We ran r2SCAN meta-GGA on MnPd6Zr in P4/mmm and found that its net magnetic moment μ is 0.56 μB per atom.
When ordered MoSe0.25Te1.75 in Pm is calculated with HSE06@PBE, the computed smallest valence-to-conduction band gap at the same k-point is 1.214 eV.
When NdAlSi2 in P-3m1 is calculated with HSE06 hybrid DFT, the volume is 20.5 Å³/atom.
We ran r2SCAN meta-GGA on CdMnOS in P4/nmm (remark: not the ground state) and found that its net magnetic moment μ is 1.15 μB per atom.
When AgInMnTe2 in I-4m2 is calculated with SevenNet-l3i5 (machine-learned potential), the maximum zone-centre vibrational frequency of the computational cell is 142.5 cm-1.
When Pd3SSe4W in P3m1 is calculated with DFT-LDA, the computed energy band gap is 0.00 eV.
We ran DFT (PBEsol) on LaMg2O6Sb in R3 and found that its hole effective mass (harmonic mean over directions) is 2.330 m₀, its Voigt–Reuss–Hill shear modulus is 62.50 GPa, its Hill-averaged Young's modulus is 160.1 GPa, its c11 is 232.7 GPa and its c12 is 100.3 GPa.
When Ca2LaO6Ta in R-3 is calculated with SevenNet-l3i5 (machine-learned potential), the lowest zone-center optical phonon frequency (negative if imaginary) is 110.2 cm-1.
We ran r2SCAN+rVV10 on Mo4ZrSTe9 in Cm and found that its ΔH_f is -0.45 eV per atom.
When Br2HfI4In2 in C2/m is calculated with r2SCAN meta-GGA, the effective mass of electrons is 1.09 m₀.
We ran rev-vdW-DF2 on AuBiZn in Cmcm and found that its volume is 22.3 Å³/atom.
We ran PET-MAD-S 1.6 (machine-learned potential) on Ba2GaSe in Cmcm and found that its ΔH_f is -1.43 eV per atom.
When Co2CrMnZr2 in Cmcm is calculated with HSE06 hybrid DFT (remark: doubtful: the cell isn't fully relaxed), the computed energy band gap is 0.00 eV.
We ran DFT (PBEsol) on CrSe4Zn3 in P-43m (spins ferromagnetic) and found that its electronic density of states near the Fermi level (within about 0.4 eV) is 0.473 states/eV per atom, its spin polarization ratio near the Fermi energy is 99.98 % and its maximum atom-resolved spin moment is 3.144 μ_B.
We ran SevenNet-0 (machine-learned potential) on Ge4Pt in P3_121 and found that its ΔH_f is -0.18 eV per atom.
When BiNb2Te3 in P-3m1 (on the lattice of BiSb2Te3) is calculated with DFT-LDA (remark: doubtful: a control may not isolate what it is meant to, or may not be quite as described), the electronic density of states near the Fermi level (within about 0.4 eV) is 0.584 states/eV per atom.
When GeMg4O8Si in F-43m (+1.5% biaxial strain in the (001) plane, other dimensions held) is calculated with HSE06 hybrid DFT, the computed energy band gap is 5.69 eV.
When AuClS2 in C222_1 (-1% uniaxial strain along [100]) is calculated with rev-vdW-DF2 (remark: doubtful), the hole effective mass (harmonic mean over directions) is 0.726 m₀.
We ran r2SCAN+rVV10 on Sc2AuIn8 in P4/mmm and found that its ΔH_f is -0.34 eV per atom.
When CaCdMo2O8 in I-4 (on the lattice of SrCaMo2O8) is calculated with r2SCAN meta-GGA, the effective mass of electrons is 1.12 m₀.
We ran r2SCAN+D3(BJ)-ATM on C4H4As8 in P21/c (at 2 GPa) and found that its volume is 16.0 Å³/atom.
When MgCu2GeTe4 in Amm2 is calculated with SevenNet-l3i5 (machine-learned potential), the lowest zone-center optical phonon frequency (negative if imaginary) is 29.66 cm-1.
When Nb4Rh5V in P4/mmm (+0.75% biaxial strain in the (001) plane) is calculated with r2SCAN meta-GGA, the electronic density of states near the Fermi level (within about 0.2 eV) is 0.886 states/eV per atom and the mean in-plane stress σ_∥ (positive = tensile) is 2.596 GPa.
When MgCdZn4O6 in P3m1 is calculated with r2SCAN meta-GGA, the ΔH_f is -1.75 eV per atom.
We ran DFT (PBEsol) on Co3GeNi3Si5 in Pmm2 (-1% biaxial strain in the (001) plane) and found that its electronic density of states near the Fermi level (within about 0.4 eV) is 0.413 states/eV per atom, its spin polarization ratio near the Fermi energy is -18.62 %, its maximum atom-resolved spin moment is 0.464 μ_B, its energy relative to the unstrained structure is 2.702 meV/atom and its mean in-plane stress σ_∥ (positive = tensile) is -3.820 GPa.
We ran r2SCAN+D3(BJ) on ordered GaSe0.25S0.75 in Cm and found that its effective mass of electrons is 0.20 m₀.
We ran r2SCAN meta-GGA on Al2LaMgPt2 in P-3m1 and found that its volume is 19.8 Å³/atom.
We ran r2SCAN meta-GGA on Ge2Y in I4_1/amd and found that its electronic density of states near the Fermi level (within about 0.2 eV) is 0.323 states/eV per atom, its Voigt–Reuss–Hill shear modulus is 25.42 GPa, its Hill-averaged Young's modulus is 68.67 GPa, its c11 is 133.0 GPa, its c12 is 53.93 GPa and its c13 is 46.04 GPa.
When Co2Cu3Mo3 in R32 is calculated with MACE-MPA-0 (machine-learned potential), the Voigt–Reuss–Hill shear modulus is 66.27 GPa, the Hill-averaged Young's modulus is 180.8 GPa, the c11 is 292.0 GPa, the c12 is 179.5 GPa, the c13 is 188.2 GPa and the c33 is 304.4 GPa.
We ran DFT (PBEsol) on HfN8Si5 in I-4 (+2% biaxial strain in the (001) plane) and found that its volume is 10.7 Å³/atom.
When Te2TlTm in R-3m is calculated with HSEsol (remark: not the ground state), the computed energy band gap is 0.00 eV.
We ran DFT (PBEsol) on AlNb3 in P4/mmm (remark: doubtful) and found that its average Fermi velocity is 3.565 10⁵ m/s.